{"formula": "LuNi3Cu2", "sg": "R3m", "case": "(10-11) surface, no spin", "xc": "r²SCAN", "surface energy [J/m²]": 1.93}